DFT results

iridium (Ir) [Fm-3m, No. 225], molybdenum as a solute on the (111) face, unreconstructed, with the B step (close-packed, with a triangular microfacet), on the vicinal (332) surface with terraces 12.5 Å wide, one Mo per 8.1 Å of step, with Mo in place of a top-layer Ir atom at the step's foot by r²SCAN+rVV10 on rescaled PBEsol geometries => local magnetic moment on Mo 0.0 μB